With r2SCAN, we obtain for ScZr2 (Cmcm) a compression modulus of 82 GPa.

With r2SCAN, we obtain for Ti<sub>3</sub>VGa<sub>2</sub>N<sub>2</sub> (P3m1, trigonal) a Ga 4p PDOS per atom integrated over occupied states of 2.3, a centre of gravity of the occupied Ga 4p states with respect to the Fermi energy of -3.17 eV, a N 2p PDOS per atom integrated over occupied states of 4.1 and a centre of gravity of the occupied N 2p states with respect to the Fermi energy of -5.81 eV.

With r2SCAN, we obtain for HfMn<sub>2</sub> (R-3m, rhombohedral) a principal component of the electric field gradient at the hafnium site of -6.29 ×10²¹ V/m², a Hf-site field-gradient asymmetry parameter of 0.00, an unsigned quadrupole coupling constant (QCC) of Hf of 513 MHz and a highest pure quadrupole resonance frequency of hafnium of 110 MHz.

With r2SCAN, we obtain for Ag<sub>2</sub>Au<sub>8</sub>Al (C2/m, monoclinic) a ρλ product along the least favorable axis of 13.7 ×10⁻¹⁶ Ω m².

Calculations on NaScNp2O8 (Cmmm) with r²SCAN+U yield an absolute value of the spin moment μ<sub>S</sub> at the Np site (SOC included) of 0.88 μ_B.

Calculations on VRh<sub>2</sub>Ir (Cmcm, orthorhombic) with r2SCAN yield a CIE 1976 lightness of 88, an a* of -1, a yellowness (b*) of -1 and a C* of 2.

Calculations on AcCoIO6 (P312) with r2SCAN yield an atomic volume of 14.2 Å³ per atom.

Calculations on K<sub>2</sub>ZnSiTe<sub>4</sub> (I-42m, tetragonal) with r²SCAN+rVV10 shifted to the HSE06 gap yield a calculated onset–gap separation (E<sub>onset</sub> − E<sub>gap</sub>) of 0.78 eV, an absorption threshold for vertical transitions at α = 10 μm⁻¹ of 2.78 eV, a linear absorption coefficient (direct transitions, 589 nm) of 0.039 per μm and a photovoltaic efficiency limit of a 0.5 μm film from direct optical transitions of 10.4 %.

With r2SCAN, we obtain for Sc<sub>4</sub>RuPt<sub>3</sub> (P4/mmm, tetragonal) an elastic modulus c<sub>11</sub> of 215 GPa, an elastic modulus c<sub>12</sub> of 105 GPa, an elastic modulus c<sub>13</sub> of 146 GPa, an elastic modulus c<sub>33</sub> of 154 GPa, an elastic modulus c<sub>44</sub> of 60.7 GPa and an elastic modulus c<sub>66</sub> of 62.7 GPa.

With r2SCAN, we obtain for Yb<sub>3</sub>Cu<sub>6</sub>Sn<sub>5</sub> (Immm, orthorhombic) an absorptive part of the interband relative permittivity at 3 eV of 13 and an absorptive part of the interband relative permittivity at 5 eV of 7.3.

Calculations on BaSb2 (P21/m) with r²SCAN+rVV10 yield a modulus of rigidity (G) of 18.5 GPa, a Young's modulus of 47.0 GPa, a Poisson's coefficient ν of 0.27, a crystal density of 5.97 g cm⁻³, an incompressibility K of 32.6 GPa and an elastic anisotropy (universal index) of 1.1.

Calculations on La<sub>3</sub>CoTe (P6<sub>3</sub>/m, hexagonal) with r²SCAN+rVV10 yield a N_5d(E<sub>F</sub>) of La in states/(eV·La atom) of 0.70, a N_4f(E<sub>F</sub>) of La in states/(eV·La atom) of 0.072, a N_3d(E<sub>F</sub>) of Co in states/(eV·Co atom) of 0.40, a N_5s(E<sub>F</sub>) of Te in states/(eV·Te atom) of 0.018 and a N_5p(E<sub>F</sub>) of Te in states/(eV·Te atom) of 0.058.

Calculations on SrRh2Sb2 (C2/m) with r2SCAN yield a CIE 1976 lightness of 74, an a* of -1, a yellowness (b*) of 5 and a C* of 5.

Calculations on Nb<sub>3</sub>O<sub>2</sub>Cl<sub>5</sub> (Pnnm, orthorhombic) with r2SCAN yield a ΔE<sub>f</sub> of -1.96 eV/atom.

With r2SCAN, we obtain for TaNb<sub>4</sub>Pt (P2<sub>1</sub>/m, monoclinic) an unscreened Drude plasma energy of 4.57 eV, a minimum Drude plasma frequency over polarization directions of 4.29 eV, a lowest bulk plasmon energy of 13.56 eV, a plasmonic FOM (−Re ε/Im ε) at 633 nm of 0.38, a solar absorptivity of the opaque material of 31 % and a visible light transmittance of a 10 nm film of 17 %.

Calculations on Ca<sub>8</sub>IrIn<sub>2</sub> (C2/m, monoclinic) with r2SCAN yield an unscreened Drude plasma energy of 2.04 eV, a minimum Drude plasma frequency over polarization directions of 1.80 eV, a lowest bulk plasmon energy of 10.21 eV, a plasmonic FOM (−Re ε/Im ε) at 633 nm of 0.33, a solar absorptivity of the opaque material of 45 % and a visible light transmittance of a 10 nm film of 34 %.

With r2SCAN, we obtain for Mg<sub>5</sub>TiZn<sub>6</sub> (Cmmm, orthorhombic) a ΔE<sub>f</sub> of -0.09 eV/atom.

With r2SCAN, we obtain for CaRhIn6 (P4/mmm) a Rh 4d PDOS per atom integrated over occupied states of 8.5, a centre of gravity of the occupied Rh 4d states with respect to the Fermi energy of -2.26 eV, an In 5s PDOS per atom integrated over occupied states of 1.1, a centre of gravity of the occupied In 5s states with respect to the Fermi energy of -5.83 eV, an In 5p PDOS per atom integrated over occupied states of 2.1 and a centre of gravity of the occupied In 5p states with respect to the Fermi energy of -3.11 eV.

With r2SCAN, we obtain for LiCuP<sub>4</sub>O<sub>12</sub> (Cc, monoclinic) a Cu 3d PDOS per atom integrated over occupied states of 9.0, a centroid of the occupied Cu 3d PDOS (E<sub>VBM</sub> = 0) of -2.43 eV, a P 3p PDOS per atom integrated over occupied states of 1.1, a centroid of the occupied P 3p PDOS (E<sub>VBM</sub> = 0) of -5.84 eV, an O 2p PDOS per atom integrated over occupied states of 5.0 and a centroid of the occupied O 2p PDOS (E<sub>VBM</sub> = 0) of -3.11 eV.

With r2SCAN, we obtain for Ca<sub>2</sub>Pt<sub>2</sub>Cd (Immm, orthorhombic) an avg. Bader vol. (Ca) of 13.9 Å3, an avg. Bader vol. (Pt) of 30.0 Å3 and an avg. Bader vol. (Cd) of 23.4 Å3.

Calculations on V3C2 (Cmcm) with r2SCAN yield a ρλ product along the least favorable axis of 16.6 ×10⁻¹⁶ Ω m².

With r2SCAN, we obtain for Ca<sub>2</sub>GdOsO<sub>6</sub> (C2/m, monoclinic) a VB1–VB2 splitting in the spin channel of the VBM of 0.08 eV.

Calculations on Rb4BiH (Cmcm) with r²SCAN shifted to the HSE06 gap + spin-orbit coupling yield a refractive index n along [100] at λ = 589 nm of 2.18, a refractive index along the b axis at 589 nm of 2.28 and an index of refraction for c-polarized light (589 nm) of 1.91.

With r2SCAN, we obtain for La<sub>6</sub>MgSi<sub>2</sub> (Immm, orthorhombic) a ΔE<sub>f</sub> of -0.41 eV/atom.

Calculations on La<sub>3</sub>IrGa<sub>3</sub>Sn<sub>2</sub> (P-62m, hexagonal) with r2SCAN yield a plasma frequency ω<sub>p</sub> of 2.76 eV, a root mean square (RMS) electron velocity on the Fermi surface of 4.24 ×10⁵ m/s, an interconnect figure of merit ρλ of 30.0 ×10⁻¹⁶ Ω m², a minimum plasma frequency of 2.50 eV, a ħω_p (max) of 3.22 eV and a ρ<sub>0λ</sub> along the best axis of 19.8 ×10⁻¹⁶ Ω m².

With HSE06 + spin-orbit coupling, we obtain for AgCuHgGeSe<sub>4</sub> (I-4, tetragonal) a maximum hole effective mass over all directions of 0.70 m0, a hole density-of-states effective mass of 0.84 m0 and a valence band effective density of states N<sub>v</sub> at 300 K of 1.9e+19 cm^-3.

Calculations on Ru5RhGa6 (Immm) with r2SCAN yield a principal component of the electric field gradient at the rhodium site of 1.04 ×10²¹ V/m² and a Rh-site field-gradient asymmetry parameter of 0.49.

Calculations on Ca<sub>4</sub>RhCuZn<sub>2</sub> (P-6m2, hexagonal) with r²SCAN+rVV10 yield a volume-normalised absorption cross-section of a small spherical particle in water over 400–700 nm of 38 μm²/μm³ and a volume-normalised absorption cross-section of a small spherical particle in water over 700–1350 nm of 8.0 μm²/μm³.

Calculations on LiPt2CdGa2 (P-3m1) with r2SCAN yield a nearest-neighbour bond length d(Pt–Ga) of 2.54 angstrom, a nearest-neighbour bond length d(Li–Ga) of 2.74 angstrom and a nearest-neighbour bond length d(Pt–Cd) of 2.87 angstrom.

Calculations on K<sub>2</sub>Pt(CO<sub>3</sub>)<sub>2</sub> (C2/m, monoclinic) with r2SCAN yield a cohesive energy E<sub>c</sub> including the spin-orbit interaction of 5.07 eV/atom.

Calculations on C<sub>18</sub>H<sub>15</sub>BrO<sub>3</sub> (P-1, triclinic) with r²SCAN+rVV10 yield a C 2p PDOS per atom integrated over occupied states of 2.8, a centroid of the occupied C 2p PDOS (E<sub>VBM</sub> = 0) of -4.43 eV, a H 1s PDOS per atom integrated over occupied states of 0.7, a centroid of the occupied H 1s PDOS (E<sub>VBM</sub> = 0) of -4.89 eV, an O 2p PDOS per atom integrated over occupied states of 4.4 and a centroid of the occupied O 2p PDOS (E<sub>VBM</sub> = 0) of -3.92 eV.

Calculations on Y<sub>2</sub>Rh<sub>3</sub>Si (R-3m, rhombohedral) with r2SCAN yield an atomic volume of 17.2 Å³ per atom.